DFT results

Compound, Symmetry, System, Theory, Remark, Result
ordered Cd₀.₅Hg₀.₅Se, P3m1, -, PBEsol, -, atomic volume 29 Å³/atom
Ti2SSe3, -, "sheet, -1.5% uniaxial strain in its plane, at right angles to a shortest lattice vector", LDA, doubtful, average DOS within approximately ±0.2 eV of the Fermi level 0.282 states/eV per atom
Ba2PbZrO6, P4/mmm, -, MACE-MPA-0 (machine-learned potential), without LO-TO splitting, top zone-centre optical mode 677 cm⁻¹
WMoS4, -, "sheet, +1.5% biaxial strain in its plane", PBEsol, -, electron affinity χ 4.2 eV
Cr1 Hf1 N2, P-3m1, -, LDA, -, net magnetic moment μ 0.6 Bohr magnetons per atom
Mo3 S1 Se5, -, isolated sheet, GFN1-xTB (tight binding), -, calculated bandgap 1.3 eV
ordered Ge₁.₅Si₀.₅C, P3m1, -, GFN1-xTB (tight binding), -, bulk modulus B 39 GPa
Ba1 O6 Pb1 Sn2, P4/mmm, -, HSE06@PBE, -, calculated minimum direct band gap 3.594 eV
Mn1 Pb2 S3, C2/m, biaxially strained by +0.8% in the (100) plane, PBEsol, -, atomic volume 22 Å³/atom
PbGe3Se4, Pm, +1.5% biaxial strain in the (001) plane, GLLB-SC, -, hole effective mass (harmonic mean over directions) 0.629 m0
Hf1 Mo1 O8 Ti1 Zr1, P2, -, PBEsol, -, atomic volume 13 Å³/atom
N3 P1 Sn1, Amm2, -, LDA, -, calculated minimum direct band gap 1.222 eV
ordered K₀.₅Li₀.₅NbO₃, R3, biaxially strained by -1% in the (0001) plane, PBE, -, E_strained − E_unstrained 2.454 meV/atom; average in-plane stress (σxx + σyy)/2 (tensile > 0) -2.332 GPa
ZrO2, P42/nmc, +3% shear strain between [001] and [100], PBE, -, lowest Γ-point phonon frequency excluding acoustic modes (imaginary reported as negative) 78.25 cm⁻¹
GaIn6P7, R3m, -, PBEsol, -, electron effective mass m* 0.06 m0
Al3 Sn1, I4/mmm, -, r²SCAN, doubtful: it relaxed to a cell whose proportions differ from the given one's by over 8%; without LO-TO splitting, top zone-centre optical mode 235 cm⁻¹
ordered Hf₀.₅Zr₀.₅O₂, Pmmn, -, r²SCAN, doubtful, hole effective mass (harmonic mean over directions) 1.584 m0
C1 Fe1 Sb1 Te1, Pmn2₁, in the RuFeCTe lattice, HSE06, -, largest atomic spin magnetic moment 1.851 Bohr magnetons
Al2 Ga1 Lu1 O6, R3, -, PBE, doubtful, hole effective mass (harmonic mean over directions) 3.284 m0
ordered Zn₀.₂₅Cd₀.₇₅Se, P-43m, -, PBE+D3, -, atomic volume 27 Å³/atom
MnCo2Pd, P4mm, -, SevenNet-0 (machine-learned potential), doubtful: it relaxed to a cell whose proportions differ from the given one's by over 8%, atomic volume 12 Å³/atom
Co2 Ni1 Pt1 Si4, Pm, -, PBE, -, formation energy -0.5 eV per atom
ordered InP₀.₂₅As₀.₂₅Sb₀.₅, Cm, -, PBE+D3(BJ), doubtful, average DOS within approximately ±0.2 eV of the Fermi level 0.034 states/eV per atom
Bi1 Hg1 S1 Se2, -, isolated sheet, PBEsol, -, electron effective mass m* 0.38 m0
Ga1 In1 Se3, R32, -, PBEsol, doubtful: the result may have an error that comes from the set-up or the analysis, average distance from the Se site to the atoms in its nearest-neighbour shell 2.630 angstrom
ordered Cd₀.₅Mg₁.₅SnO₄, Imm2, -, PBEsol, -, atomic volume 12 Å³/atom
B2 TiRu, -, -, MACE-MPA-0 (machine-learned potential), -, bulk modulus B 232 GPa
N3 Ti1 Zr2, C2/m, "C2/m-ordered, unlike-pair fraction 44%", PET-OMat-S (machine-learned potential), -, atomic volume 11 Å³/atom
GeS₂-II, -, -, HSE06, -, calculated minimum direct band gap 3.720 eV
As2 Ni2 Sr1, I4/mmm, biaxially strained by +2% in the (001) plane, PBE, without LO-TO splitting, top zone-centre optical mode 212 cm⁻¹
Cl2 Nb1 S2, C2/m, -2.4% axial strain along [100] at fixed cross-section, GLLB-SC, -, hole effective mass (harmonic mean over directions) 2.263 m0
Er1 Fe1 Se4 Y1, Cmc2₁, -, PBE, -, lattice parameter a 3.960 angstrom; b-axis length 12.61 angstrom; lattice parameter c 13.30 angstrom